formula	case	theory	remark	thermodynamic threshold energy at 0 K [eV]
the gas-phase ion-pair formation e⁻ + GeH3(NEt2) → GeH2(NEt2)⁺ + H⁻ + e⁻	-	r2SCAN-D4//ωB97X-D3(BJ)	not checked against measurements	8.88
electron-attachment-induced fragmentation of vapor-phase SbO(OH)2 into Sb(OH)2⁻ and neutral O	-	r2SCAN-D4//ωB97X-D3(BJ)	not checked against measurements	2.46
gas-phase dissociative electron attachment e⁻ + La(OMe) → La + OCH3⁻	-	B2GP-PLYP-D3(BJ)//ωB97X-D3(BJ)	not checked against measurements; spin-contaminated; an atom's spin-orbit lowering may be too small	3.53
the gas-phase dissociative electron attachment e⁻ + RuI(CO)4 → RuI(CO)3⁻ + CO	-	PBE0-D3(BJ)//ωB97X-D3(BJ)	not checked against measurements	-1.58
gas-phase ion-pair formation e⁻ + RhMeF2 → RhMeF⁺ + F⁻ + e⁻	-	B2GP-PLYP-D3(BJ)//ωB97X-D3(BJ)	not checked against measurements	9.62
dissociation of gas-phase GeCl2(NH3) on electron capture into neutral Cl and a loose fragment complex of overall formula GeCl(NH3)⁻	-	r2SCAN-D4//ωB97X-D3(BJ)	not checked against measurements	3.36
fragmentation of gaseous AlH(NiPr2) into AlH and NiPr2⁻ upon electron capture	-	B2GP-PLYP-D3(BJ)//ωB97X-D3(BJ)	not checked against measurements	1.75
gas-phase electron-impact dissociative ionization InFBr + e⁻ → F⁺ + InBr + 2e⁻	-	B2GP-PLYP-D3(BJ)//ωB97X-D3(BJ)	not checked against measurements	20.03
the gas-phase dissociative ionization e⁻ + (SiMe2OMe)2O → CH3Si(O)(CH3)OCH3⁺ (rearranged) + SiMe2(OMe) + 2 e⁻	parent molecule: 1,3-dimethoxytetramethyldisiloxane	B2GP-PLYP-D3(BJ)//ωB97X-D3(BJ)	not checked against measurements	11.99
gas-phase dissociative ionization e⁻ + PhEt → CH2Ph + CH3⁺ + 2 e⁻	parent molecule: ethylbenzene	r2SCAN-D4//ωB97X-D3(BJ)	-	13.04
the gas-phase dissociative electron attachment e⁻ + AuMe(CNMe) → Au(CNMe) + CH3⁻	CNMe: methyl isocyanide	r2SCAN-D4//ωB97X-D3(BJ)	not checked against measurements	3.47
the gas-phase dissociative electron attachment e⁻ + InHEt2 → InEt2⁻ + H	-	CCSD(T)//ωB97X-D3(BJ)	not checked against measurements	1.64
the gas-phase ion-pair formation e⁻ + HfCl2Br2 → HfCl2Br⁺ + Br⁻ + e⁻	-	r2SCAN-D4//ωB97X-D3(BJ)	not checked against measurements	8.95
the gas-phase dissociative electron attachment e⁻ + GeH3(OiPr) → GeH3⁻ + OiPr	-	B2GP-PLYP-D3(BJ)//ωB97X-D3(BJ)	not checked against measurements	2.30
the gas-phase dissociative ionization e⁻ + In(MeCp)Me → InMe + MeCp⁺ + 2 e⁻	-	r2SCAN-D4//ωB97X-D3(BJ)	not checked against measurements; a ground state's spin is unsure	9.03
gas-phase dissociative electron attachment e⁻ + TaCl2(OMe) → TaCl(OMe) + Cl⁻	-	r2SCAN-D4//ωB97X-D3(BJ)	not checked against measurements; a ground state's spin is unsure	1.24